{"compound": "InScO3", "space_group": "R3c, rhombohedral", "system": "under biaxial strain of +1% in the (10-10) plane", "method": "MACE-MPA-0 (machine-learned potential)", "minimum optical phonon frequency ω_min at the Γ point (imaginary modes negative) [cm-1]": 131.3}